bare Si(001) slab with the (2×1) reconstruction, gain peak (mostly the Ge-H stretch of GeH bonded to Ge and two Si) in the infrared difference spectrum (after less before, reacting groups only, field normal to the surface, 20 cm-1 line width) of the step SiHCl3(g) → SiCl3* + H* (at the two atoms of one dimer (bare Ge and bare Ge)), 2.4 nm² surface cell by r2SCAN+rVV10 (remark: not checked against measurements; the product may have lower forms) => IR intensity gain per cell, expressed as a single line of equal peak height 14 km/mol